When a neutral S vacancy defect (VS) (site 4 of 7) in Mo2Ti2S7Te (space group P3m1, No. 156) (36-atom supercell) is calculated with r2SCAN+D3(BJ)-ATM, the DOS within ~0.4 eV of EF is 0.371 states/eV per atom, the spin polarisation in the vicinity of the Fermi level is 20.54 % and the largest local magnetic moment (spin contribution) is 0.519 μB.
When NbRbCsI6 (space group F-43m, No. 216) is calculated with vdW-DF3-opt1, the DOS within ~0.4 eV of EF is 0.719 states/eV per atom.
When Ta2PtS6 (space group C2/m, No. 12) is calculated with SOGGA, the DOS within ~0.4 eV of EF is 0.153 states/eV per atom.
We ran r²SCAN on a neutral Te-on-Mo antisite (site 1 of 2) in WMo2VTe8 (space group P1) (24-atom cell) and found that its DOS within ~0.4 eV of EF is 0.414 states/eV per atom, its spin polarisation in the vicinity of the Fermi level is -19.19 %, its net spin magnetization integrated over the cell is 2.405 μB and its largest local magnetic moment (spin contribution) is 1.248 μB.
We ran r²SCAN on Pt substituting for Rh (site 2 of 5) in CrFeRh14 (space group P4/mmm) (1 in 28) (remark: doubtful) and found that its DOS within ~0.4 eV of EF is 1.143 states/eV per atom, its spin polarisation in the vicinity of the Fermi level is 7.89 %, its net spin magnetization integrated over the cell is 7.886 μB and its largest local magnetic moment (spin contribution) is 3.425 μB.
When Ga3TiO6 (space group R3, No. 146) is calculated with rMS-RPBEl, the DOS within ~0.4 eV of EF is 0.262 states/eV per atom, the spin polarisation in the vicinity of the Fermi level is 97.38 % and the largest local magnetic moment (spin contribution) is 0.875 μB.
We ran HSE on a neutral La-on-Ru antisite (LaRu) (7-fold site) in Pt2Ru3La8 (space group P-1, No. 2) (26-atom supercell) and found that its DOS within ~0.4 eV of EF is 0.692 states/eV per atom.
We ran r2SCAN+rVV10 on a Sn atom occupying an Al lattice site (SnAl) in Al2NiSr (space group Cmcm, No. 63) (1/16 substitution) and found that its DOS within ~0.4 eV of EF is 0.476 states/eV per atom.